PET-MAD-S 1.6 (machine-learned potential) gives the (010) surface of hafnium zirconium titanium oxide (HfZr2TiO8) (space group Cmmm) (3.4 Å thick film) a surface energy of 2.07 J/m². r²SCAN predicts that LiAg2In2 (space group R-3m) has a volume of 19.4 Å³ per atom. HSE06@PBE predicts that the (110) surface of HfZrO4 (HZO) (space group I4_1/a) (7.1 Å thick film) has a calculated band gap of 5.58 eV. PBEsol gives the (110) surface of Fe2PtPd (space group Pmmm) (6.5 Å film) a surface energy of 2.04 J/m². PBEsol gives a (10-10)-oriented film of TaN (tantalum nitride) (slab thickness of about 8 Å) a density of states within about 0.2 eV of the Fermi level of 0.383 states/eV per atom. PBE gives LuScAs2 (space group P4/mmm) a lattice constant a of 3.963 Å, a lattice constant c of 5.602 Å, a density of 6.980 g/cm³, a mean distance to the nearest neighbour of 2.801 Å and a mean distance from As to its 6 nearest neighbours of 2.802 Å. r²SCAN gives As substituting for Te (As_Te) (site 2 of 2) in Cd5S2SeTe2 (space group Cm) (1 of 6 replaced) a lattice constant a of 7.503 Å, a lattice constant b of 4.344 Å, a lattice constant c of 18.16 Å, a mean distance from the doped site to its 4 nearest neighbours of 2.577 Å and a change in volume per atom of -1.719 %. HSE06 predicts that a freestanding sheet of HfSSe (space group P3m1) (thickness 1 layer) (remark: doubtful) has an electron affinity of 4.83 eV. r²SCAN predicts that a neutral Sn-site vacancy (V_Sn) in strontium tin sulfide (SrSnS3) (space group Pnma) (supercell size: 40 atoms) has a mean outward shift of the defect site's first shell of neighbours of 0.222 Å and a largest shift of a host atom of 1.089 Å. WC gives intermetallic RhCoAl2 (space group P4/mmm) a density of states within about 0.2 eV of the Fermi level of 0.354 states/eV per atom, a mean Fermi velocity of 3.569 10⁵ m/s, a spin polarisation near the Fermi level of 24.67 % and a largest spin moment on one atom of 0.281 μB. HSE06 gives a freestanding sheet of HfTe5 (hafnium pentatelluride) (space group Cmcm) (N = 2 layers) (remark: doubtful: the step to a band edge, which was taken from another method's bands, may not hold here) an ionization potential of 4.44 eV. PBE gives the (11-20) surface of Co2AsI (space group P-6m2) (5.4 Å thick film) (remark: doubtful: it includes the strain energy of another functional's geometry) a surface energy of 0.33 J/m². PBE predicts that the (100) surface of Hf2Si (dihafnium silicide) (space group I4/mcm) (9.7 Å thick film) has a work function of 3.06 eV. PBEsol gives barium ruthenium nickel arsenide (BaRuNiAs2) (space group I-4m2) a density of states within about 0.4 eV of the Fermi level of 0.722 states/eV per atom. PBEsol gives a neutral Zr vacancy (site 1 of 2) in HfZr3Nb2N6 (space group P-6m2) (48-atom cell, from the pure elements) a formation energy of 3.19 eV. AM05 gives MgCd2HgSe4 (space group Cm) a hole mass (harmonic mean over directions) of 0.201 m_e. PBE predicts that a neutral Ta-site vacancy (V_Ta) in titanium niobium tantalum silicide (Ti2NbTaSi4) (space group Pmmm) (supercell size: 32 atoms) has a density of states within about 0.4 eV of the Fermi level of 0.600 states/eV per atom. r2SCAN+rVV10 gives barium lead vanadium selenide (BaPbV2Se6) (space group P-6m2) (remark: doubtful: it includes the strain energy of another functional's geometry) a formation energy of -1.00 eV per atom. rVV10 predicts that a freestanding sheet of SnGeF4 (space group P2_1) (N = 2 layers) has a cleavage energy of 0.47 J/m². PBE gives the (11-20) surface of zirconium molybdenum nitride (ZrMoN2) (space group P-6m2) (7.3 Å thick film) a work function of 3.80 eV. LDA gives intermetallic WAl5 (space group P6_322) a density of states within about 0.4 eV of the Fermi level of 0.179 states/eV per atom. r²SCAN gives the (10-11) surface of α-MoB2 (space group P6/mmm) (10.2 Å film) a surface energy of 0.92 J/m². PBE predicts that the (010) surface of Ru2PAs (space group Pmc2_1) (19.4 Å thick film) has a mean distance to the nearest neighbour of 2.305 Å, a distance between the film's outermost nuclei of 18.14 Å and a shortest distance between two atoms of 2.195 Å. LDA predicts that Si substituting for Al (Si_Al) in WZ aluminum arsenide (doped with 4.17% silicon) (remark: doubtful) has a net spin moment of the cell of 0.123 μB and a largest spin moment on one atom of 0.021 μB. PBEsol gives GaAl2As3 (space group P3m1) a volume of 23.0 Å³ per atom. PBE gives the (010) surface of Hf2CN (space group Pmmn) (6.9 Å film) a mean distance to the nearest neighbour of 2.236 Å, a distance between the film's outermost nuclei of 4.693 Å and a shortest distance between two atoms of 2.166 Å. RPBE gives a neutral Ti vacancy in TiSi (space group Cmmm) (32-atom cell, Si-rich) a formation energy of 0.59 eV. r²SCAN predicts that a neutral S-site vacancy (V_S) in Rb4STe (space group R-3m) (pure-element reservoirs, 24-atom supercell) has a formation energy of 4.15 eV. LDA gives Zn2SnSiN4 (space group Pc) a hole mass (harmonic mean over directions) of 0.533 m_e. SevenNet-0 (machine-learned potential) gives C substituting for N (C_N) (next to 2 In, 2 Sc and 2 Y) in yttrium scandium indium nitride (YSc2InN4) (space group Pmmm) (1 of 16 replaced) a substitution energy of 2.57 eV. PBEsol predicts that the (001) surface of orthorhombic molybdenum digermanide (12.8 Å thick film) has a density of states within about 0.2 eV of the Fermi level of 0.373 states/eV per atom. PBE predicts that Pb substituting for Ti (Pb_Ti) in a sheet of TiCl3 (titanium trichloride) (1 of 8 replaced) has an ionization potential of 5.39 eV.